DFT results

DFT-PBEsol run on CoVO4 in C2/m, (1 0 0) slab, 16.6 Å thin film finished: surface energy = 1.06 J/m²
DFT-PBEsol run on ilmenite-type zinc tin trioxide, (0001) slab, 18.7 Å thin film finished: surface energy = 0.46 J/m²
EAM (force field) run on Pd4Au7 in P-1, (0 1 0) slab, 9.7 Å thin film finished: surface energy = 1.32 J/m²
DFT-r2SCAN run on Y2FeC2 in C2/m, (0 0 1) slab, 11.3 Å thin film (remark: doubtful) finished: surface energy = 1.94 J/m²